DFT results

Nb2CoRuAl [C2/c]; optB88-vdW (remark: doubtful: it includes the strain energy of another functional's geometry); formation energy referenced to the Immm phases of Nb<sub>2</sub>Co<sub>2</sub>Al and Nb<sub>2</sub>Ru<sub>2</sub>Al -6.086 meV/atom